First-principles data

According to r2SCAN+rVV10, Sn15RuTe16 (R3m) has a rigidity modulus of 23 GPa and an E-modulus of 58 GPa. At the r²SCAN level, WNiP2 (P6_3/mmc, hexagonal) shows a rigidity modulus of 122 GPa and an E-modulus of 305 GPa. At the r²SCAN level, Er2B4C (Immm, orthorhombic) shows a rigidity modulus of 139 GPa and an E-modulus of 329 GPa. At the r²SCAN level, SrCd2As2 (P-3m1, trigonal) shows a rigidity modulus of 32 GPa and an E-modulus of 79 GPa. At the r²SCAN level, ordered Mn5Ge1.5Si1.5 (P-62m, hexagonal) shows a rigidity modulus of 76 GPa and an E-modulus of 192 GPa. According to r²SCAN, calcite-type TiBO3 (R-3c) has a rigidity modulus of 78 GPa and an E-modulus of 205 GPa. At the r²SCAN level, Ba2In7Ge (P-4m2) shows a rigidity modulus of 17 GPa and an E-modulus of 45 GPa. According to r2SCAN+rVV10, In2Te2Se (Cc, monoclinic) has a rigidity modulus of 14 GPa and an E-modulus of 36 GPa. According to r2SCAN+rVV10, zinc-blende ZnS (F-43m) has a rigidity modulus of 35 GPa and an E-modulus of 93 GPa. In the lab, it shows a shear modulus of 33 GPa (cubic, polycrystal, 293 K) and a Young's modulus of 74.5 GPa (zinc blende). At the r2SCAN+rVV10 level, AgHg2InSe4 (I-42m) shows a rigidity modulus of 12 GPa and an E-modulus of 33 GPa. According to r²SCAN, V2WRe (Fm-3m, cubic) has a rigidity modulus of 122 GPa and an E-modulus of 320 GPa. At the r²SCAN level, melilite-type barium magnesium disilicate shows a rigidity modulus of 44 GPa and an E-modulus of 113 GPa. According to r²SCAN, FeNi7 (P4/mmm, tetragonal) has a rigidity modulus of 104 GPa and an E-modulus of 269 GPa. According to r²SCAN, ordered Sc1.5Ga0.5N (P6_3/mmc, hexagonal) has a rigidity modulus of 101 GPa and an E-modulus of 243 GPa. According to r2SCAN+U, Ba2Cr2Ti4O13 (C2/m, monoclinic) has a rigidity modulus of 75 GPa and an E-modulus of 192 GPa. At the r2SCAN+rVV10 level, potassium pentachloronitrosylruthenate(II) (K2RuONCl5) (Pnma, orthorhombic) shows a rigidity modulus of 8 GPa and an E-modulus of 22 GPa. According to r2SCAN+rVV10, Ba2Cd (I4/mmm, tetragonal) has a rigidity modulus of 9 GPa and an E-modulus of 23 GPa. At the r2SCAN+rVV10 level, ZnMo8O10 (I41md) shows a rigidity modulus of 95 GPa and an E-modulus of 251 GPa. At the r²SCAN level, CaBi2Ta2O9 (Cmc21) shows a rigidity modulus of 67 GPa and an E-modulus of 159 GPa. At the r²SCAN level, CoNi3Si4 (Pm) shows a rigidity modulus of 91 GPa and an E-modulus of 236 GPa. According to PBEsol, LiPt7 (Fm-3m) has a rigidity modulus of 93 GPa and an E-modulus of 249 GPa. According to r²SCAN, L10-ordered MnGa has a rigidity modulus of 69 GPa and an E-modulus of 168 GPa. At the r2SCAN+rVV10 level, BaSr2I6 (C2/c) shows a rigidity modulus of 6 GPa and an E-modulus of 16 GPa. According to r²SCAN, Ca7PdSn16O32 (Cm, monoclinic) has a rigidity modulus of 38 GPa and an E-modulus of 97 GPa.